Calculated properties

Within r2SCAN+rVV10, the interface between Cr(110) and Ti-ended Ti2SC(0001) is found to have a separation work of 4.55 J/m^2, an interfacial work of adhesion (bounded above by 2γ of the metal) of 4.55 J/m^2, a contact angle of 63.2 ° and a film–substrate separation of 2.42 Å. Within r2SCAN+rVV10, a film of cubic SrTiO3(100) on cubic BaO(100), fit 2 is found to have an ideal work of separation (W_sep) of 1.08 J/m^2, a minimum distance across the interface d_min of 1.84 Å and a dipole potential step across the interface of 2.50 eV. a film of chalcopyrite-type CuPN2(100) on hexagonal WSe2(0001) was studied in r2SCAN+rVV10, where its ideal work of separation (W_sep) equals 0.122 J/m^2, its minimum distance across the interface d_min equals 2.83 Å and its dipole potential step across the interface equals -0.122 eV. Within r2SCAN+rVV10, a film of monoclinic CoGe(100) on tetragonal FeF2(101) (remark: this method failed a lab check: work of separation) is found to have an ideal work of separation (W_sep) of 1.53 J/m^2. Within r2SCAN+rVV10, a film of monoclinic La2SiO5(010) on tetragonal YPO4(100) is found to have an ideal work of separation (W_sep) of 0.843 J/m^2, a minimum distance across the interface d_min of 2.20 Å and a dipole potential step across the interface of -0.698 eV. Within r2SCAN+rVV10, a film of face-centered cubic Al(100) on tetragonal HfSiS(001) is found to have an ideal work of separation (W_sep) of 0.635 J/m^2, a minimum distance across the interface d_min of 2.50 Å and a work function difference (Al minus HfSiS) of -0.499 eV. a film of stannite-type Cu2CdSnTe4(101) on tetragonal SnO2(110) was studied in r2SCAN+rVV10, where its ideal work of separation (W_sep) equals 1.16 J/m^2, its minimum distance across the interface d_min equals 1.99 Å and its dipole potential step across the interface equals -1.08 eV. Pm-3m Ba3SnO(111) on P-6m2 WN(0001) was studied in r2SCAN+rVV10, where its ideal work of separation (W_sep) equals 3.58 J/m^2, its minimum distance across the interface d_min equals 2.24 Å and its work function difference (Ba3SnO minus WN) equals -4.55 eV. Within r2SCAN+rVV10, a film of hexagonal NbSe2(0001) on wurtzite-stannite Cu2CdSiS4(110) (remark: this method failed a lab check: work of separation) is found to have an ideal work of separation (W_sep) of 0.378 J/m^2. a film of cubic BaSnO3(100) on cubic Mg3NF3(100) was studied in r2SCAN+rVV10, where its ideal work of separation (W_sep) equals 3.34 J/m^2, its minimum distance across the interface d_min equals 2.06 Å and its dipole potential step across the interface equals 0.682 eV. Within r2SCAN+rVV10, a film of hexagonal CrSb(10-11) on hexagonal BN(0001), fit 2 (remark: this method failed a lab check: work of separation) is found to have an ideal work of separation (W_sep) of 0.510 J/m^2. Within r2SCAN+rVV10, P6/mmm VB2(10-12) on Fm-3m HfO2(110) (remark: this method failed a lab check: work of separation) is found to have an ideal work of separation (W_sep) of 2.21 J/m^2. a film of B3 BeTe(110) on tetragonal K2HgO2(101), fit 3 was studied in r2SCAN+rVV10, where its ideal work of separation (W_sep) equals 0.167 J/m^2, its minimum distance across the interface d_min equals 3.37 Å and its dipole potential step across the interface equals 0.500 eV. a film of B1 HoS(100) on cubic TiN(100) was studied in r2SCAN+rVV10, where its ideal work of separation (W_sep) equals 0.902 J/m^2, its minimum distance across the interface d_min equals 2.59 Å and its work function difference (HoS minus TiN) equals -0.429 eV. Within r2SCAN+rVV10, P63/mmc TaS2(0001) on I-42m Cu2CdSnS4(001) (remark: this method failed a lab check: work of separation) is found to have an ideal work of separation (W_sep) of 0.446 J/m^2. a film of face-centered cubic Al(100) on face-centered cubic Pt(100), fit 3 was studied in r2SCAN+rVV10, where its ideal work of separation (W_sep) equals 6.35 J/m^2, its minimum distance across the interface d_min equals 2.56 Å and its work function difference (Al minus Pt) equals -1.48 eV. Within r2SCAN+rVV10, a film of orthorhombic Ru2Si(010) on cubic ZrMo2(110) is found to have an ideal work of separation (W_sep) of 5.14 J/m^2, a minimum distance across the interface d_min of 2.41 Å and a work function difference (Ru2Si minus ZrMo2) of 0.728 eV. Within r2SCAN+rVV10, Im-3m Cs(111) on Fm-3m Ag(111) is found to have an ideal work of separation (W_sep) of 0.852 J/m^2, a minimum distance across the interface d_min of 3.21 Å and a work function difference (Cs minus Ag) of -2.45 eV. I-43d Sc4C3(100) on I4/mmm CaO2(001) was studied in r2SCAN+rVV10, where its ideal work of separation (W_sep) equals 7.66 J/m^2, its minimum distance across the interface d_min equals 1.47 Å and its dipole potential step across the interface equals -0.515 eV. a film of cubic ZnSe(111)B on SnSe(100) (Pnma), fit 2 was studied in r2SCAN+rVV10, where its ideal work of separation (W_sep) equals 0.526 J/m^2, its minimum distance across the interface d_min equals 2.45 Å and its dipole potential step across the interface equals 0.944 eV. Within r2SCAN+rVV10, Fm-3m Al(100) on Cmc21 Si2N2O(110), fit 4 (remark: this method failed a lab check: work of separation) is found to have an ideal work of separation (W_sep) of 1.55 J/m^2. Within r2SCAN+rVV10, a film of tetragonal TiAlN2(001) [rock salt (100)] on hexagonal YCuO2(11-20) (remark: this method failed a lab check: work of separation) is found to have an ideal work of separation (W_sep) of 1.69 J/m^2. Within r2SCAN+rVV10, P63/mmc AlTi4N3(0001) on Pm-3m BaZrO3(100) (remark: this method failed a lab check: work of separation) is found to have an ideal work of separation (W_sep) of 1.90 J/m^2. Within r2SCAN+rVV10, a film of cubic VN(100) on cubic PbS(100), fit 2 (remark: this method failed a lab check: work of separation) is found to have an ideal work of separation (W_sep) of 0.593 J/m^2.